At the DFT (PBEsol) level, LaYBiSc3O9 in Cm shows an energy of mixing ΔE_mix (reference states: LaY2Sc3O9 and LaBi2Sc3O9, both in space group Cm) of -2.311 meV/atom.